DFT results

Crystal	System	Functional	Result
CCHCC(O)CH2CH2CC adsorbed on Ir(100)	-	rev-vdW-DF2	net atoms-in-molecules (AIM) charge of the adsorbate -1.23 e; adsorption-induced work function change at a coverage of one adsorbate per 1.19 nm² -0.84 eV; harmonic ν_max of the adsorbate 3036 cm^-1
CH2CH2OH on the Rh(111) surface at a hexafluoroacetylacetonate precoverage of 1.3 nm⁻²	1.57 nm² cell, hfac: hexafluoroacetylacetonate	rev-vdW-DF2	net atoms-in-molecules (AIM) charge of the adsorbate 0.00 e; work function shift upon adsorption -0.40 eV; harmonic ν_max of the adsorbate 3403 cm^-1
CH2 adsorbed on Ru(0001) precovered with 1.3 dmpd per nm²	1.59 nm² cell, dmpd: 2,4-dimethylpentadienyl	rev-vdW-DF2	net atoms-in-molecules (AIM) charge of the adsorbate -0.49 e; work function shift upon adsorption -0.08 eV; harmonic ν_max of the adsorbate 2940 cm^-1